Computed values

With HSE06, we obtain for Zn2SnGeN4 (space group Pc) a theoretical bandgap energy of 2.2 eV.
Calculations on the (100) surface of GdCrO3 (space group Pnma) (11.0 Å film) with rMS-RPBEl (remark: not the ground state) yield a largest single-site spin moment (m<sub>max</sub>) of 6.836 μ_B.
Calculations on Mn<sub>4</sub>Ga<sub>4</sub>AlIn<sub>3</sub> (space group Imm2, orthorhombic) with PBEsol (remark: not the ground state) yield a heat of formation of 0.0 eV atom⁻¹.
Calculations on Hf<sub>6</sub>InPb (space group P-6m2, hexagonal) with HSE06 (remark: doubtful: it includes the strain energy of another functional's geometry) yield a mixing energy relative to Hf<sub>3</sub>In and Hf<sub>3</sub>Pb in the P63/mmc structure of -8.525 meV/atom.
Calculations on a neutral Mg monovacancy in Mg<sub>2</sub>Cd<sub>3</sub>ZnTe<sub>6</sub> (space group P-4m2, tetragonal) (24-atom cell) with r2SCAN yield an avg. 1NN radial relaxation around the defect (+ outward, − inward) of -0.091 angstrom and a maximum displacement of a host atom from its unrelaxed position of 0.110 angstrom.
Calculations on a neutral Pt monovacancy (site 2 of 2) in Ti<sub>2</sub>Pt<sub>2</sub>SSe<sub>7</sub> (space group P3m1, trigonal) (36-atom cell, from the pure elements) with PET-OMat-S (machine-learned potential) (remark: doubtful: it includes the strain energy of another functional's geometry) yield a defect formation energy of 3.0 eV.
Calculations on a Hf atom occupying an In lattice site in Ti<sub>2</sub>InN (space group P6<sub>3</sub>/mmc, hexagonal) (25% Hf) with rMS-RPBEl yield a near-Fermi-level density of states (DOS, window half-width ≈ 0.4 eV) of 0.622 states/eV per atom.
Calculations on a Sn atom occupying a Si lattice site (site 1 of 3) in Ta<sub>5</sub>Si<sub>3</sub> (space group Fmmm, orthorhombic) (1 in 12) with AM05 yield a near-Fermi-level density of states (DOS, window half-width ≈ 0.4 eV) of 0.367 states/eV per atom.
With r2SCAN, we obtain for the Ni<sub>4</sub>Zn (110) surface (space group I4/m, tetragonal) (11.7 Å film) a near-Fermi-level density of states (DOS, window half-width ≈ 0.2 eV) of 0.935 states/eV per atom, a DOS spin polarization near E<sub>F</sub> of -65.03 % and a largest single-site spin moment (m<sub>max</sub>) of 0.741 μ_B.
Calculations on the (010) surface of Ba4Ag2N (space group P21/m) (7.7 Å film) with MS-PBEl (remark: doubtful: it includes the strain energy of another functional's geometry) yield a surface energy of 0.2 J/m^2.
Calculations on the Hf<sub>3</sub>SiN (110) surface (space group Cmcm, orthorhombic) (12.9 Å film) with r2SCAN+SOC yield a near-Fermi-level density of states (DOS, window half-width ≈ 0.2 eV) of 0.561 states/eV per atom.
Calculations on a Sn atom occupying a Si lattice site in Li<sub>4</sub>Pt<sub>3</sub>Si (space group R32, rhombohedral) (1 in 4) with SevenNet-l3i5 (machine-learned potential) yield a substitution energy E<sub>sub</sub> of 1.3 eV.
Calculations on the CoNi<sub>4</sub> (110) surface (space group I4/m, tetragonal) (7.8 Å film) with HSE06 yield a workfunction of 4.1 eV.
Calculations on Nb substituting for Pb in PbO2 (space group Pnma) (1 in 8) with PET-OMat-S (machine-learned potential) yield a substitution energy E<sub>sub</sub> of -6.3 eV.
With PBEsol, we obtain for the KAuC<sub>2</sub> (110) surface (space group P4/mmm, tetragonal) (12.0 Å film) an electron affinity (EA) of 3.1 eV.
Calculations on a (101) slab of Ag<sub>2</sub>Cu<sub>3</sub> (about 8 Å thick, with Ir for the outermost Ag) with r2SCAN yield a near-Fermi-level density of states (DOS, window half-width ≈ 0.2 eV) of 0.540 states/eV per atom.